We ran PBEsol on V3Ag4 (P6/mmm) and found that its elastic constant C33 is 252.6 GPa, its elastic constant C44 is 33.10 GPa, its Poisson's ratio (Hill average) is 0.353, its longitudinal speed of sound in a polycrystal is 4.803 km/s, its transverse speed of sound in a polycrystal is 2.286 km/s and its elastic Debye temperature is 310.0 K. We ran BEEF-vdW on AlCsSe3 (Cc) and found that its transverse speed of sound in a polycrystal is 1.039 km/s and its elastic Debye temperature is 105.2 K. We ran AM05 on Al2FeMnYC (Pmmm) and found that its magnetic moment is 0.11 μB/atom. When Al2ZnAgY (I4mm) is calculated with HSE12s (remark: without LO-TO splitting), the highest zone-center phonon is 282 cm-1. We ran HSE06 on In2ZnCd3 (P4/mmm) and found that its formation energy is 0.04 eV/atom. When HgLi2SiS3Se (Cm) is calculated with r²SCAN, the static dielectric constant is 10.6. We ran PET-MAD-S 1.6 (machine-learned potential) on sinoite (Si2N2O) (+1.6% biaxial strain in the (100) plane) and found that its energy relative to the unstrained cell is 5.432 meV/atom and its mean in-plane stress, positive in tension is 4.639 GPa. When PdSi (Cmcm) is calculated with r²SCAN, the density of states within about 0.2 eV of the Fermi level is 0.278 states/eV per atom, the mean Fermi velocity is 5.708 10⁵ m/s, the Drude plasma energy (mean over directions) is 4.238 eV and the resistivity times mean free path, ρλ (mean over directions) is 19.25 10⁻¹⁶ Ω m². We ran r2SCAN+SOC on MgW4AlC2 (P-6m2) and found that its volume is 13.6 Å³/atom. We ran LAK on L1₂-ordered AgPd3 (-0.75% biaxial strain in the (001) plane) and found that its theoretical band gap is 0.00 eV. When Pb3Lu6O2 (I4/mmm) is calculated with PBEsol, the volume is 22.5 Å³/atom. We ran PBEsol on ScZrN2 (R-3m) and found that its density of states within about 0.2 eV of the Fermi level is 0.241 states/eV per atom, its mean Fermi velocity is 8.138 10⁵ m/s, its shear modulus (Hill average) is 174.7 GPa, its Young's modulus (Hill average) is 421.7 GPa, its elastic constant C11 is 471.2 GPa and its elastic constant C12 is 117.5 GPa. When NiRu2Y3 (P4/mmm) (+2% biaxial strain in the (110) plane) is calculated with PBEsol, the volume is 19.2 Å³/atom. When ZnO (+3% shear strain between [0001] and [11-20]) is calculated with HSE06, the theoretical smallest direct gap is 2.478 eV. In experiments on unstrained ZnO (wurtzite, P63mc), the band gap is 3.2 eV. When AgYSSe (Cmm2) (+0.75% uniaxial strain along [010]) is calculated with PET-OMat-S (machine-learned potential), the energy relative to the unstrained cell is 0.337 meV/atom and the uniaxial stress, positive in tension is 0.608 GPa. When GaY2 (I4/mmm) is calculated with PBEsol, the density of states within about 0.2 eV of the Fermi level is 0.871 states/eV per atom, the mean Fermi velocity is 2.693 10⁵ m/s, the shear modulus (Hill average) is 34.32 GPa, the Young's modulus (Hill average) is 85.89 GPa, the elastic constant C11 is 98.43 GPa and the elastic constant C12 is 23.57 GPa. We ran DD-RSH-CAM on ScSeF (C2/m) and found that its theoretical band gap is 3.11 eV. When AlMg2NaS4 (I-42m) (+1.2% biaxial strain in the (100) plane) is calculated with r2SCAN+D3(BJ), the energy relative to the unstrained cell is 1.298 meV/atom and the mean in-plane stress, positive in tension is 0.769 GPa. We ran r2SCAN+SOC on InB4As2P3 (R3m) and found that its formation energy is -0.07 eV/atom. When Zn3CdSe2Te2 (Pm) (-2.4% biaxial strain in the (010) plane) is calculated with Stillinger-Weber (force field), the volume is 26.1 Å³/atom. We ran r2SCAN+D3(BJ)-ATM on AlB2P3 (P3m1) (at 8 GPa) and found that its volume is 13.5 Å³/atom. We ran HSE06 on Rb3K3OSe2 (Fmm2) and found that its theoretical band gap is 2.15 eV. When La2CaO4 (Fd-3m) is calculated with DD-r2SCANH+SOC, the theoretical smallest direct gap is 6.586 eV. When Sr2SbSnP (P21/m) (on the lattice of Sr2SbSnAs) is calculated with r²SCAN, the mean distance to the nearest neighbour is 2.842 Å and the mean distance from the P site to its 6 nearest neighbours is 2.984 Å.